With DFT-HSE06, we obtain for Pt3 Se1 Te2 (R32) (remark: doubtful: it includes the strain energy of another functional's geometry) an E$_{mix}$ (ref. PtTe and PtSe, both P63/mmc) of 0.885 meV/atom.